1. aqueous cleavage of the Ga-O bond of Ga(OH)2(H2O)-OIn(OH)2(H2O) (a cluster model of an oxide of In, Ga, Zn or Sn, such as IGZO or ITO) by HF2⁻, +3 explicit H₂O, c(etchant) = 1 mol/L, metal first coordinates the entering group, alternative to the most favorable path found: LC-ωPBE-D3(BJ)/SMD//B3LYP-D4 (remark: this method missed its lab check; the metal has fewer neighbors than in many solids, so may react far more easily than its film; the metal may hold too few waters; ωB97M-V's barriers on metals are below measured ones; forms with a further bridge, which can be much lower, were left out) largest free energy barrier at 25 °C measured from the reactants or any preceding minimum 36.8 kJ/mol